First-principles data

Within DFT-HSE06, substitutional F at the O site in low-density amorphous InGaZnO4 (ρ = 5.24 g/cm³) (parent site O, CN = 3: Ga 1.82 Å, In 2.15 Å, In 2.19 Å, Fermi level: CBM, references: ½F2, ½O2) (remark: a learned potential made the glass; not checked against measurements; one site in one model; includes a lasting rearrangement of the glass) is found to have a formation energy in charge state -1 of 0.37 eV.